Simulation summary

We ran DFT-PBEsol on PbZrO3 [P2_1/m, no. 11] and found that its theoretical band gap is 2.77 eV.
We ran DD-RSH-CAM on Li6NBr3 [P-3m1] and found that its theoretical band gap is 3.99 eV.
When NbMoN [P4/nmm] is calculated with r²SCAN+SOC, the theoretical band gap is 0.00 eV.
We ran r²SCAN+SOC on MgMo2O4 [Fd-3m, no. 227] and found that its theoretical band gap is 0.00 eV.
When CuAu-type CuInS2 (+1.5% (110) biaxial strain) is calculated with DFT-HSE06, the theoretical band gap is 1.14 eV. In the lab, unstrained CuInS2 (tetragonal, I-42d) shows a band gap of 1.5 eV (direct).
We ran DFT-HSE06 on SrSe [R3m] and found that its theoretical band gap is 3.22 eV. When SrSe (NaCl type, Fm-3m) is measured, the band gap is 3.81 eV (single crystal, 2 K, indirect, X conduction band to Γ valence band).
We ran WC on Mn5Si [Cmmm, no. 65] (pressure: 8 GPa) and found that its theoretical band gap is 0.00 eV.
We ran DFT-r2SCAN on PbSi7C8 [F-43m, no. 216] and found that its theoretical band gap is 1.83 eV.
When MoPt2-type VPt2 [Immm] (+1% biaxial strain in the (001) plane) is calculated with mBEEF, the theoretical band gap is 0.00 eV.
When MnFe2Ni3 [P4/mmm, no. 123] is calculated with DFT-HSE06, the theoretical band gap is 0.00 eV.
We ran GW (G0W0@r²SCAN) on B3N2As [C222, no. 21] and found that its theoretical band gap is 1.75 eV.
We ran DFT-PBEsol on Cu2SnGeTe4 [I-42m, no. 121] and found that its theoretical band gap is 0.00 eV.